Calculated properties

Calculations on NaInSb2 (space group P-421m) (temperature: 600, bands: hse06, carriers: electrons, doping: 19) with AMSET without the carriers' screening of phonons (r2SCAN's bands fitted to HSE06's, with spin-orbit coupling) yield an n-type Seebeck coefficient S (10¹⁹ cm⁻³, 600 K, AMSET) of -335 μV K⁻¹, a (S²σ)_max along the best-performing axis (n-type, T = 600 K, AMSET) of 49.5 μW/(cm K²) and a ratio of the maximum n-type power factor along the best axis to the worst-axis power factor at the same carrier concentration (AMSET, 600 K) of 1.6.

Calculations on TlSe-type TlInSe2 (temperature: 600, bands: hse06, carriers: electrons, doping: 19) with AMSET without the carriers' screening of phonons (r2SCAN's bands fitted to HSE06's, with spin-orbit coupling) yield an n-type Seebeck coefficient S (10¹⁹ cm⁻³, 600 K, AMSET) of -302 μV K⁻¹, a peak n-type thermoelectric power factor S²σ at 600 K from AMSET of 5.1 μW/(cm K²), a (S²σ)_max along the best-performing axis (n-type, T = 600 K, AMSET) of 9.0 μW/(cm K²), a ratio of the maximum n-type power factor along the best axis to the worst-axis power factor at the same carrier concentration (AMSET, 600 K) of 2.8 and a peak dimensionless figure of merit for electron carriers at 600 K with an assumed phonon thermal conductivity κ_ph of 0.20.

With AMSET without the carriers' screening of phonons (r2SCAN's bands fitted to HSE06's, with spin-orbit coupling), we obtain for Hf2IrCuSn2 (space group I-42d) (temperature: 600, bands: hse06, carriers: electrons, doping: 19) an n-type Seebeck coefficient S (10¹⁹ cm⁻³, 600 K, AMSET) of -247 μV K⁻¹, a peak n-type thermoelectric power factor S²σ at 600 K from AMSET of 41.0 μW/(cm K²), a (S²σ)_max along the best-performing axis (n-type, T = 600 K, AMSET) of 51.3 μW/(cm K²), a ratio of the maximum n-type power factor along the best axis to the worst-axis power factor at the same carrier concentration (AMSET, 600 K) of 2.5 and a peak dimensionless figure of merit for electron carriers at 600 K with an assumed phonon thermal conductivity κ_ph of 1.01.

With AMSET without the carriers' screening of phonons (r2SCAN's bands fitted to HSE06's, with spin-orbit coupling), we obtain for ordered CdSb0.5As0.5 (space group Pca21) an n-type Seebeck coefficient S (10¹⁹ cm⁻³, 600 K, AMSET) of -339 μV K⁻¹, a polar optical phonon scattering rate of electrons in the pure crystal at 600 K of 49.5 per ps, a polar optical phonon (POP) fraction of intrinsic electron scattering at 600 K of 90 % and an n-type electrical conductivity from AMSET at a carrier density of 10¹⁹ cm⁻³ and T = 600 K of 191 S/cm.

With AMSET without the carriers' screening of phonons (r2SCAN's bands fitted to HSE06's, with spin-orbit coupling), we obtain for NaInSb3As (space group Pnma) (temperature: 600, bands: hse06, carriers: electrons, doping: 19) an n-type Seebeck coefficient S (10¹⁹ cm⁻³, 600 K, AMSET) of -379 μV K⁻¹, a peak n-type thermoelectric power factor S²σ at 600 K from AMSET of 20.6 μW/(cm K²), a (S²σ)_max along the best-performing axis (n-type, T = 600 K, AMSET) of 38.5 μW/(cm K²), a ratio of the maximum n-type power factor along the best axis to the worst-axis power factor at the same carrier concentration (AMSET, 600 K) of 5.0 and a peak dimensionless figure of merit for electron carriers at 600 K with an assumed phonon thermal conductivity κ_ph of 0.63.

With AMSET without the carriers' screening of phonons (r2SCAN's bands fitted to HSE06's, with spin-orbit coupling), we obtain for CsNbW2Se6 (space group P-62m) (temperature: 600, bands: hse06, carriers: electrons, doping: 19) an n-type Seebeck coefficient S (10¹⁹ cm⁻³, 600 K, AMSET) of -351 μV K⁻¹, a peak n-type thermoelectric power factor S²σ at 600 K from AMSET of 7.9 μW/(cm K²), a (S²σ)_max along the best-performing axis (n-type, T = 600 K, AMSET) of 11.3 μW/(cm K²), a ratio of the maximum n-type power factor along the best axis to the worst-axis power factor at the same carrier concentration (AMSET, 600 K) of 7.9 and a peak dimensionless figure of merit for electron carriers at 600 K with an assumed phonon thermal conductivity κ_ph of 0.37.

With AMSET without the carriers' screening of phonons (r2SCAN's bands fitted to HSE06's, with spin-orbit coupling), we obtain for CdAsP (space group P41212) (temperature: 600, bands: hse06, carriers: electrons, doping: 19) an n-type Seebeck coefficient S (10¹⁹ cm⁻³, 600 K, AMSET) of -453 μV K⁻¹, a peak n-type thermoelectric power factor S²σ at 600 K from AMSET of 35.6 μW/(cm K²), a (S²σ)_max along the best-performing axis (n-type, T = 600 K, AMSET) of 47.6 μW/(cm K²), a ratio of the maximum n-type power factor along the best axis to the worst-axis power factor at the same carrier concentration (AMSET, 600 K) of 4.1 and a peak dimensionless figure of merit for electron carriers at 600 K with an assumed phonon thermal conductivity κ_ph of 1.11.

With AMSET without the carriers' screening of phonons (r2SCAN's bands fitted to HSE06's, with spin-orbit coupling), we obtain for NaLi2BaYCd2Sb4 (space group P21/m) (temperature: 600, bands: hse06, carriers: electrons, doping: 19) an n-type Seebeck coefficient S (10¹⁹ cm⁻³, 600 K, AMSET) of -371 μV K⁻¹, a peak n-type thermoelectric power factor S²σ at 600 K from AMSET of 14.1 μW/(cm K²), a (S²σ)_max along the best-performing axis (n-type, T = 600 K, AMSET) of 21.0 μW/(cm K²), a ratio of the maximum n-type power factor along the best axis to the worst-axis power factor at the same carrier concentration (AMSET, 600 K) of 8.7 and a peak dimensionless figure of merit for electron carriers at 600 K with an assumed phonon thermal conductivity κ_ph of 0.58.